First-principles data

* ZnIn2SnP4 in I-4: r2SCAN+rVV10 magnetization M 0.00 μB/atom